orthorhombic ordered Cd₀.₅Hg₀.₅S₀.₂₅Se₀.₂₅Te₀.₅ in Cmm2, No. 35
functional: PBEsol
volume: 30 Å3/atom

Na<sub>2</sub>HfSO<sub>6</sub> in R-3
functional: HISS+SOC
volume: 10 Å3/atom

AgGeSb in P63mc
functional: PBEsol
volume: 22 Å3/atom

Ir<sub>3</sub>Ga in Cmmm
functional: PBEsol
volume: 14 Å3/atom

La<sub>2</sub>PtSe in R-3m
functional: rev-vdW-DF2
volume: 29 Å3/atom

SrRu<sub>2</sub>O<sub>6</sub> in P-31m, +1.6% equibiaxial strain in (10-10)
functional: rVV10
volume: 14 Å3/atom

rhombohedral ordered SnS₀.₂₅Se₀.₂₅Te₀.₅ in R3̄m, No. 166
functional: PET-MAD-S 1.6 (machine-learned potential)
volume: 29 Å3/atom

Pd<sub>3</sub>CuSn<sub>2</sub> in P4/mmm
functional: LDA
volume: 16 Å3/atom

Ti6GaAs2 in P-62m
functional: AM05
volume: 16 Å3/atom

Hg<sub>2</sub>Cd<sub>3</sub>S<sub>2</sub>Te<sub>3</sub> in Imm2
functional: HISS
volume: 31 Å3/atom

LiIn<sub>2</sub>SbS<sub>2</sub> in I-4m2
functional: r2SCAN
volume: 26 Å3/atom

CdAlGaSe<sub>3</sub>Te in P1, +1.5% equibiaxial strain in (100)
functional: SOGGA
volume: 27 Å3/atom

MoRuIrO<sub>6</sub> in P3m1, +0.5% equibiaxial strain in (0001)
functional: r2SCAN
volume: 10 Å3/atom

MgInAlSe4 in I-4, +1.5% biaxial strain in the (110) plane
functional: r2SCAN
volume: 28 Å3/atom

Ba<sub>2</sub>CaF<sub>6</sub> in Immm
functional: r2SCAN
volume: 18 Å3/atom

HfTa<sub>3</sub>Si<sub>2</sub> in Fmm2
functional: PET-OMat-S (machine-learned potential)
volume: 17 Å3/atom